Simulation summary

## c-boron nitride, Mg_B defect
the study of a defect (r²SCAN, against HSE06's band edges, with one trapped carrier's self-interaction removed) results
mid-gap defect formation energy in the most favourable chemical-potential limit: 4.53 eV